Calculated properties

| Crystal | System | Theory | Remark | ¹¹⁵In NMR quadrupolar coupling parameter C_Q [MHz] |
|---|---|---|---|---|
| amorphous InGaZnO4 of low density (4.75 g/cm³) | In atom (bonded to 5 O; 3.10 Å from the defect) at an O vacancy holding one H (charge +1; as H on metal; the missing O was bonded to 1 Ga and 2 Zn; nearest metals Ga at 1.8 Å, Zn at 2.1 Å, Zn at 2.8 Å, In at 3.1 Å and Ga at 3.7 Å) | HSE06 on r2SCAN geometries | such values missed their lab check, which had only other elements; a learned potential made the glass | -148 |